MgPd2Ga in P4/mmm, #123 was studied in GGA-PBEsol, where its density of states within about 0.2 eV of the Fermi energy equals 0.452 states/eV per atom, its average vF equals 6.166 10⁵ m/s, its Hill shear modulus equals 39.38 GPa, its Hill-averaged Young's modulus equals 107.8 GPa, its C11 equals 193.4 GPa and its C12 equals 88.56 GPa. MnP-type WP ((001) biaxial strain, ε = +1.5%) was studied in GGA-PBEsol, where its density of states within about 0.2 eV of the Fermi energy equals 0.405 states/eV per atom, its strain energy per atom equals 6.460 meV per atom and its average of the two in-plane principal stresses (tension taken as positive) equals 4.679 GPa.